optPBE-vdW predicts that an atomically thin sheet of ordered W0.2Mo0.8Se2 in Cm, No. 8 (number of layers: 2) (remark: doubtful) has a CBM depth below vacuum of 4.11 eV.

vdW-DF gives a sheet of Zr3S2Se4 in C2/m (2 layers) a CBM depth below vacuum of 5.19 eV.

LDA predicts that the ordered Mg0.5Hg0.5Te(110) surface in I-42d, No. 122 (6.8 Å thick layer) has a CBM depth below vacuum of 3.97 eV.

TASK predicts that the (100) surface of MgCdZnS3 in Imm2 (7.9 Å film) has a CBM depth below vacuum of 2.60 eV.